Calculated properties

With PBEsol, we obtain for Ba substituting for Ce (21-fold site) in CeNiB4 [I4/mmm] (1 in 4) a mean density of states in a window of roughly ±0.4 eV centred on E_F of 0.892 states/eV per atom.
Calculations on MnCdAl4O8 [F-43m] with r2SCAN yield a bulk elastic modulus of 201 GPa.
Calculations on a (10-11) thin film of C1 Y2 (about 9 Å thick, with Sc for the outermost Y) with LDA yield a work function Φ of 2.99 eV.
With HISS, we obtain for a neutral iron antisite on the niobium site (Fe_Nb) in Fe1 Nb2 [I4/mmm, no. 139] (27-atom cell) a mean density of states in a window of roughly ±0.4 eV centred on E_F of 0.441 states/eV per atom, a near-E_F spin polarization of 9.65 %, a total magnetization of the cell of 11.27 Bohr magnetons and a maximum local spin moment of 3.188 Bohr magnetons.
With PBEsol, we obtain for Cs2RbCr3Se6 [Cm] a mean atomic volume of 24.8 Å³/atom.
Calculations on the (001) surface of Au2 Ni4 Si7 [C2/m, no. 12] (14.9 Å film) with r2SCAN+SOC yield a work function Φ of 4.92 eV.
Calculations on the (11-20) surface of Ba1 Nb1 O6 Rh1 [P312, no. 149] (5.3 Å film) with r2SCAN yield a net spin moment of 0.00 Bohr magnetons per atom.
With PBEsol, we obtain for Co3 Cu3 Ni1 [Imm2, no. 44] an a-axis lattice constant of 2.480 Å, a b-axis length of 3.485 Å, a lattice constant c of 17.46 Å, a D_calc of 9.376 g/cm³, an avg. NN distance r_NN of 2.431 Å and a separation of the closest pair of atoms of 2.364 Å.
Calculations on the (100) surface of As1 Cu1 O1 Th1 [P4/nmm, no. 129] (7.9 Å film) with r2SCAN (remark: doubtful: the gap is so narrow that the bands may be crossed or inverted) yield a computed smallest direct gap of 0.259 eV.
Calculations on Al2 Ga4 In2 S4 Se3 Te1 [Cm, no. 8] with r2SCAN+D3(BJ) yield an electron effective mass m* of 0.18 m_e.
Calculations on the neutral indium vacancy (V_In) (site 1 of 4) in Al1 Ga1 In4 P6 [P3m1, no. 156] (48-atom cell, from the pure elements) with PET-OMat-S (machine-learned potential) yield a defect formation enthalpy ΔH_f of 3.65 eV.
Calculations on a calcium atom occupying an yttrium lattice site (Ca_Y) in La1 Mg4 Y1 [F-43m, no. 216] (1 in 8) with r2SCAN+SOC yield a substitution energy of -0.06 eV.
With HSE06, we obtain for As1 In4 P1 Sb2 [Amm2, no. 38] a computed E_g of 0.28 eV.
With PBEsol, we obtain for a zirconium atom occupying a niobium lattice site (Zr_Nb) in A15 Nb3Sn [Pm-3n, no. 223] (1 in 24) (remark: doubtful: the cells may differ in a second way, such as a distortion that only some of them made, so their differences needn't come from the stated change) a substitution energy of -0.06 eV.
Calculations on a neutral selenium antisite on the tin site (Se_Sn) (3-fold site) in Ge2 Se1 Sn2 Te3 [R3m, no. 160] (32-atom cell, from the pure elements) with mBEEF (remark: doubtful: it includes the strain energy of another functional's geometry) yield a defect formation enthalpy ΔH_f of 1.47 eV.
Calculations on Cu2 Fe4 Ti5 Zr1 [I4/mmm, no. 139] with r2SCAN yield a formation energy from the elements of -0.11 eV atom⁻¹.
Calculations on the neutral plutonium vacancy (V_Pu) in Pt1 Pu1 [Cmcm, no. 63] (24-atom cell, Pt-rich) with PBEsol yield a defect formation enthalpy ΔH_f of 1.43 eV.
With r2SCAN+SOC, we obtain for Ga1 Hf1 Ir2 [Fmmm, no. 69] a mean atomic volume of 15.6 Å³/atom.
Calculations on the (010) surface of F8 Si1 Zn2 [C2/m, no. 12] (9.7 Å film) with PBEsol yield an ionization potential (IP) of 8.54 eV.
Calculations on a lead atom occupying an indium lattice site (Pb_In) in Ag6 Al1 In1 [R-3, no. 148] (1 in 4) with r2SCAN (remark: doubtful) yield a substitution energy of 0.58 eV.
Calculations on a lead atom occupying a bismuth lattice site (Pb_Bi) in a sheet of Bi1 Mg1 Zn1 (1 in 8) with r2SCAN yield an a-axis lattice constant of 4.705 Å, a thickness between the outermost atoms of 4.871 Å, an average nearest-neighbor distance at the 7-coordinate dopant site of 3.075 Å and a relative change in area per atom of -1.586 %.
Calculations on an indium atom occupying a palladium lattice site (In_Pd) in Ba3 Pd1 Sr2 [Immm, no. 71] (16.7% In) with BEEF-vdW yield a mean density of states in a window of roughly ±0.4 eV centred on E_F of 1.194 states/eV per atom.
With r2SCAN, we obtain for the (110) surface of Ag1 Pd1 Sr2 [P4/mmm, no. 123] (5.3 Å film) an avg. NN distance r_NN of 2.989 Å, a slab thickness between the outermost nuclei of 3.017 Å and a separation of the closest pair of atoms of 2.944 Å.
With MACE-MPA-0 (machine-learned potential), we obtain for the (0001) surface of As1 Fe3 [P6_3/mmc, no. 194] (10.5 Å film) a surface formation energy of 1.01 J/m^2.
With PBEsol, we obtain for Co4Cu [I4/m] a bulk elastic modulus of 225 GPa.
Calculations on the (110) surface of TiAu2Zn2 [Cmcm] (8.2 Å film) with r2SCAN+SOC yield a computed E_g of 0.00 eV.
Calculations on the (100) surface of K2 Pd1 Te2 [Immm, no. 71] (10.0 Å film) with r2SCAN yield a surface formation energy of 0.62 J/m^2.
With HSE06, we obtain for Ba3 Pd4 Zn4 [I-42m, no. 121] a mean density of states in a window of roughly ±0.4 eV centred on E_F of 0.479 states/eV per atom.
With HSE06, we obtain for a neutral As vacancy (site 3 of 5) in GaAl6P2As5 [R3m] (42-atom cell, from the pure elements) (remark: doubtful: it includes the strain energy of another functional's geometry) a defect formation enthalpy ΔH_f of 4.48 eV.
Calculations on Ni3 Ru1 Y4 [P4/mmm, no. 123] with r2SCAN-L (remark: doubtful: it includes the strain energy of another functional's geometry) yield a formation energy from the elements of -0.38 eV atom⁻¹.
With HSE06, we obtain for the (11-20) surface of NiGeO3 [R-3] (4.9 Å film) a maximum local spin moment of 1.722 Bohr magnetons.
Calculations on the (11-20) surface of Cu2 La1 Ni1 [R3m, no. 160] (4.1 Å film) with PBEsol yield a mean density of states in a window of roughly ±0.2 eV centred on E_F of 0.603 states/eV per atom.